DFT results

GaAlSb2 (P-4m2), Mg on Ga's site, an ordered alloy, in the growth that favours it most, with chemical potentials relative to the elements of -0.82 eV for Mg and -0.41 eV for Ga
functional: r2SCAN+rVV10 with HSE06 band edges
remark: not checked against measurements
formation energy at the VBM for charge state -1: 0.94 eV
defect formation enthalpy with the Fermi energy at midgap: 0.39 eV

initially clean wurtzite ZnO(101̄0) surface after adsorption of 11.9 H atoms per nm², removal of one surface atom as H2O(g), 1.34 nm² cell
functional: RPBE//r2SCAN+rVV10
remark: not checked against measurements; a rebuilt layer, which a real surface needn't reach; an upper bound
minimum removal energy over the sites sampled, any ligands coming from the surface: 1.25 eV

GaP (F4̄3m), interstitial H at the Ga core of the Lomer edge dislocation, Burgers vector 1/2⟨110⟩, line along ⟨110⟩, glide plane (001), core structure: 5/7 ring, one defect per 15.4 Å of line
functional: r2SCAN meta-GGA
remark: the crystal between the cell's cores is strongly sheared
shortest bond length of H at the dislocation core in the +1 charge state: 1.69 angstrom
Löwdin charge on H at the dislocation core in charge state +1: -0.09 e
separation between the most favourable binding site and the centre of the dislocation core in charge state +1: 1.2 angstrom
excess Voronoi volume, in the undecorated dislocation core, of the lowest-energy site for defect charge +1: -0.1 %

amorphous ternary oxide containing gallium and zinc in a mole ratio of 1 to 1, O atom (neighbours Ga at 1.83 Å (which has 4 O), Zn at 1.97 Å (4 O), Zn at 2.07 Å (4 O), Zn at 2.31 Å (4 O)), defect-free, quenched sample 3, 1 eV broadening, energy scale calibrated to ZnO's measured peak
functional: LAK with a full core hole on r2SCAN geometries
remark: such values missed their lab check; a learned potential made the glass
E_onset (O K-edge, σ = 0.25 Mb): 532.20 eV
centre of gravity of the oxygen K-edge X-ray absorption spectrum over 528–548 eV: 538.39 eV
location of the 1st of 2 maxima in the O K-edge absorption cross-section: 533.9 eV
photon energy of O K-edge absorption peak 2 of 2: 537.5 eV

gaseous Pd(NH2)(acac)⁻, doublet, anion of: (acetylacetonato)(amido)palladium
functional: ωB97X-D3(BJ)
Hirshfeld charge on Pd: 0.34 e
Hirshfeld charge of the amido ligand: -0.56 e
Hirshfeld partial charge on the acetylacetonate (acac) group: -0.78 e
integrated spin density on the Pd atom (Hirshfeld partitioning): 0.81
Hirshfeld spin population of the amido group: 0.12
acetylacetonato ligand Hirshfeld spin population: 0.08

amorphous phase of In-Ga-Zn-O with 2:1:3 cation stoichiometry, O atom (bonded to 2 In and 2 Zn; 3.88 Å from the defect) at interstitial H (charge +1; as a hydroxyl; nearest metals In at 2.6 Å, Ga at 2.6 Å, In at 2.7 Å, In at 3.1 Å and In at 3.2 Å)
functional: r2SCAN meta-GGA
remark: not checked against measurements; a learned potential made the glass; includes a lasting rearrangement of the glass; without the cell's charged background, about 0.2 eV higher per unit of positive charge; with the core hole its sign may differ
O 1s binding energy shift without final-state effects, relative to the O average in the defect-free film: 0.17 eV
ΔE_B(O 1s, initial state) with respect to the same site in the defect-free cell: 0.01 eV

MgZnSe2 (P-4m2), Bi on Mg's site, an ordered alloy
functional: DD-RSH-CAM
remark: this charge state isn't settled
nearest-neighbor Bi-Se distance (charge state +2): 2.71 angstrom
Bi dopant offset from the lattice site at q = +2: 0.01 angstrom

borophosphosilicate glass (Si₂₈B₆P₄O₇₅, B:P:Si = 3:2:14), reaction P=O + HCl → P(Cl)-OH of one molecule with one P=O bond, at one 1.45 Å bond picked as typical, with the attacked P bonded to O at 1.45, O at 1.56, O at 1.56 and O at 1.58 Å, and the double bond's O to 1 P
functional: PBE0-D3(BJ) on r2SCAN+rVV10 geometries
remark: barely checked against measurements; the glass is a bond-switching model; probably about 0.2 eV too low, to judge by coupled cluster on molecules; includes a lasting rearrangement of the glass
energy of the transition state with respect to the separated reactants (free molecule and glass): 0.80 eV

amorphous In-Ga oxide (In:Ga = 2:1), O atom (bonded to 4 In; 3.16 Å from the defect) at an O vacancy holding two H (charge +2; as one H on metal and a hydroxyl; the missing O was bonded to 4 In; nearest metals In at 2.1 Å, In at 2.2 Å, In at 2.5 Å, In at 2.6 Å and Ga at 3.6 Å)
functional: HSE06 on r2SCAN geometries
remark: such values missed their lab check; a learned potential made the glass
¹⁷O quadrupole coupling constant (C_Q): 3.04 MHz

cubic O₃Y₂ (Ia3̄), defect pair of a substitutional Ca impurity at the Y site and a substitutional N impurity at the O site, charge +1, spin 1/2, on the Y site with 6 O at a mean 2.28 Å, about C1 symmetry, nucleus: Ca with 5 O at 2.27 to 2.33 Å and 1 N at 2.36 Å, part of the defect, 2.36 Å from the atom with the most spin
functional: HSE06 hybrid DFT
⁴³Ca quadrupolar coupling constant C_Q: -2.38 MHz
η_Q: 0.62
Voronoi spin population of the atom: 0.016 electrons
s-projected spin magnetization within the atom's PAW sphere: -0.001 electrons
local p-channel spin population (PAW-sphere projection): 0.002 electrons
d contribution to the site's PAW-sphere spin magnetisation: 0.009 electrons

GB diffusion of O in fcc Ir, Σ9 (221)[11̄0] symmetric tilt boundary
functional: DFT (PBEsol)
remark: the same calculation in r2SCAN missed its lab check
O_i migration barrier, [11̄0] direction: 0.16 eV
O_i migration barrier, [114̄] direction: 2.05 eV

Si-terminated PtSi(011) (axes b < a < c) with 5.1 F per nm² preadsorbed plus adsorbed atomic Cl, 1.58 nm² cell
functional: RPBE//rev-vdW-DF2
remark: the same calculation in rev-vdW-DF2 missed its lab check on clean surfaces; the surface itself rearranges; the layer rearranges into a higher form than its reference, and a lower one may exist
adsorption energy E_ads (negative = bound): -2.36 eV
ΔΔE_ads vs. clean surface (positive = weaker binding): 1.13 eV